crystal; symmetry; case; functional; remark; result; experimental value
Ba₂Ag₄Sb₃As; P4̄m2; -; r2SCAN+rVV10; -; bulk modulus 61 GPa; -
Na₃Ca₂PaTe₆; C2/m; -; r2SCAN + SOC; -; "spin splitting ΔEVB 0.00 meV; valence-band spin-splitting constant 0.00 eV Å; spin-orbit-induced spin splitting in the conduction band 0.00 meV; CB spin-splitting coefficient α 0.00 eV Å"; -
ScNi₆Cu₆; Immm; -; r²SCAN; -; "ε′(633 nm) -7.5; imaginary permittivity ε″ at 633 nm 19"; -
CsCuSc2S4; Cmcm; -; r2SCAN shifted to the HSE06 gap; -; "RI (long-wavelength limit) 2.58; electronic part of the relative permittivity (εel) 6.65; refractive index at 589 nm 2.88; Δn (long-wavelength limit) 0.196; optical birefringence at 589 nm 0.393; optical absorption edge at 1 μm⁻¹ (direct transitions only) 1.96 eV"; -
BaHg₂ZnF₈; P2/m; -; r²SCAN; -; VB1–VB2 splitting 0.20 eV; -
La₃Sc₂Sn₃; P6₃/mcm; -; r²SCAN; -; "ρλ along the worst axis 57.5 ×10⁻¹⁶ Ω m²; charge-current spin polarization Pj 22 %"; -
YbCuBi; P6₃/mmc; -; r²SCAN; -; "plasma energy 2.07 eV; root mean square (RMS) electron velocity on the Fermi surface 4.13 ×10⁵ m/s; ρλ 53.7 ×10⁻¹⁶ Ω m²; lowest plasma frequency ωp 1.18 eV; plasma frequency along the direction where it is highest 2.40 eV; ρλ along the most favorable axis 42.9 ×10⁻¹⁶ Ω m²"; -
MgNiPdZn; I-4m2; -; r²SCAN; -; "ε2 at 3 eV excluding the intraband (Drude) term 7.7; ε2 at 5 eV excluding the intraband (Drude) term 5.9"; -
Sc₂Hf₂Sn₂N; I4/mmm; 119Sn nuclear gamma resonance (NGR) spectrum; r²SCAN; -; "δ(Sn) relative to CaSnO₃ or SnO₂ 1.74 mm/s; Mössbauer quadrupole splitting of tin 0.35 mm/s; Sn-site Vzz -4.28 ×10²¹ V/m²; tin electric field gradient (EFG) asymmetry parameter 0.00"; -
Ti5FeCo6; Immm; -; r²SCAN; -; site-projected magnetic moment of Fe 3.22 Bohr magnetons; -
Ba₂TmO₃Cl; P4/nmm; -; r²SCAN; -; VB1–VB2 splitting 0.00 eV; -
Li3Mg2ReO6; C2/m; -; r²SCAN; -; maximum integrated spin magnetization within an atomic sphere 0.91 Bohr magnetons; -
Hf2Rh; I4/mmm; -; r²SCAN; metallic, and in good metals electrons carry most of the heat; "K/G 2.52; longitudinal elastic wave velocity (vl) 4.18 km s⁻¹; transverse sound velocity 2.13 km s⁻¹; mean acoustic wave velocity 2.39 km s⁻¹; Debye temp. 268 K; minimum lattice contribution to the thermal conductivity 0.67 W/(m K)"; Hf2Rh (Ti2Ni type, Fd-3m): Debye temperature 176 K (calorimetric, as-cast, low-temperature specific heat)
RbCo₂SbBr₈; R3̄; -; r2SCAN+U+rVV10; -; ΔHf -0.84 eV per atom; -
Cu₂MoSe₄; P4̄2m; -; r2SCAN+rVV10; -; "shear modulus 17.3 GPa; Young's modulus 43.0 GPa; lateral contraction ratio ν 0.25; density ρ 5.40 g/cc; hydrostatic bulk modulus 23.6 GPa; universal anisotropy index A^U 2.7"; -
Li₂UI₆; P3̄1m; -; r2SCAN+rVV10; -; cell volume per atom 36.1 Å³ per atom; -
C₂₅H₃₀Cl₂FeN₆O₈; P1; -; r2SCAN+rVV10; -; "m*_DOS (electrons) 6.5 mₑ; effective conduction band density of states (300 K) 4.2e+20 per cm³; energy offset of the second conduction band from the first 0.20 eV; effective mass of a hole (m*h) 20 mₑ; mh* (DOS) 14 mₑ; 300 K effective density of valence-band states NV 1.3e+21 per cm³"; -
LaPt₄Cu; P6̄m2; -; r²SCAN; -; "La-site Vzz 9.54 ×10²¹ V/m²; lanthanum electric field gradient (EFG) asymmetry parameter 0.00; magnitude of e²qQ/h at the La site 47.5 MHz; highest La NQR frequency 10.2 MHz; Cu-site Vzz -5.68 ×10²¹ V/m²; copper electric field gradient (EFG) asymmetry parameter 0.00"; -
Ca₃VCl₈; R3̄m; -; r2SCAN+U+rVV10; -; "vanadium 3d occupation number per atom 3.6; band center ε_3d − E_VBM of occupied V states -0.75 eV; chlorine 3p occupation number per atom 5.7; band center ε_3p − E_VBM of occupied Cl states -3.37 eV"; -
ScZr₂B₆; P6/mmm; -; r²SCAN; -; "ε2 at 0.5 eV excluding the intraband (Drude) term 6.3; ε2 at 0.75 eV excluding the intraband (Drude) term 8.4; ε2 at 1 eV excluding the intraband (Drude) term 7.0; ε2 at 1.25 eV excluding the intraband (Drude) term 8.9; ε2 at 1.5 eV excluding the intraband (Drude) term 12; ε2 at 2 eV excluding the intraband (Drude) term 15"; -
CaLaCoFeO6; Pc; -; r2SCAN+U; -; "shear modulus 85.7 GPa; Young's modulus 222 GPa; lateral contraction ratio ν 0.29; density ρ 5.82 g/cc; hydrostatic bulk modulus 177 GPa; universal anisotropy index A^U 0.06"; -
S₂O₆I₂F₂; P2₁2₁2₁; -; r2SCAN+rVV10; -; "fluorine 2p occupation number per atom 5.4; band center ε_2p − E_VBM of occupied F states -5.76 eV"; -
SrTeS₃; P2₁2₁2₁; -; r2SCAN+rVV10; -; "Sr-site Vzz 4.24 ×10²¹ V/m²; strontium electric field gradient (EFG) asymmetry parameter 0.41; magnitude of e²qQ/h at the Sr site 31.3 MHz; highest Sr NQR frequency 5.14 MHz; Te-site Vzz -28.5 ×10²¹ V/m²; tellurium electric field gradient (EFG) asymmetry parameter 0.05"; -
Na₄Sc₃AsS₈; R3̄m; -; r²SCAN; -; "electron effective mass in the ab plane 0.96 mₑ; me*[001] 1.4 mₑ"; -
PaRh₂Pt; P4/mmm; -; r²SCAN; -; "Pa–Rh nearest-neighbor distance 2.85 Å; Rh–Pt nearest-neighbor distance 2.85 Å"; -
Mg₂FeRuAs₂; C2/m; -; r²SCAN; -; "plasma energy 1.48 eV; root mean square (RMS) electron velocity on the Fermi surface 1.73 ×10⁵ m/s; ρλ 42.1 ×10⁻¹⁶ Ω m²; lowest plasma frequency ωp 1.24 eV; plasma frequency along the direction where it is highest 1.77 eV; ρλ along the most favorable axis 31.7 ×10⁻¹⁶ Ω m²"; -
K₄CaBr₆; R3̄c; -; r2SCAN+rVV10 shifted to the HSE06 gap; -; "optical absorption edge at 1 μm⁻¹ (direct transitions only) 5.64 eV; calculated offset of the absorption onset above the band gap 0.06 eV; optical absorption edge at 10 μm⁻¹ (direct transitions only) 6.40 eV; direct absorption coefficient at 589 nm 0.00 per μm; ideal solar cell efficiency η (thickness L = 0.5 μm, direct absorption) 0.0 %"; -
Y₄Bi₂AsTe; P2/m; -; r2SCAN+rVV10; -; "Y–As nearest-neighbor distance 2.95 Å; Y–Bi nearest-neighbor distance 3.05 Å; Y–Te nearest-neighbor distance 3.08 Å"; -
Ba₂PdAuBi₂; P6̄m2; -; r2SCAN+rVV10; -; "average QTAIM charge of Ba 1.33 e; average QTAIM charge of Pd -0.73 e; average QTAIM charge of Au -0.82 e; average QTAIM charge of Bi -0.55 e"; -
CsYBeF₆; P2₁/m; -; r2SCAN shifted to the HSE06 gap; -; "RI (long-wavelength limit) 1.49; electronic part of the relative permittivity (εel) 2.21; refractive index at 589 nm 1.49; Δn (long-wavelength limit) 0.012; optical birefringence at 589 nm 0.012; Vd 100"; -
Ni2Pt3O8; C2/m; -; HSE; -; largest magnitude of the magnetisation integrated over one Ni-centred atomic sphere 1.68 Bohr magnetons; -
ScZn₁₁Ge; C2/m; -; r²SCAN; -; "bare Drude plasma energy 5.33 eV; minimum unscreened plasma energy over polarizations 4.68 eV; energy of the lowest plasmon mode 12.98 eV; Q_LSP (−ε′/ε″) at 633 nm 0.24; αs (opaque sample) 29 %; visible light transmission (VLT) through a 10 nm film 10 %"; -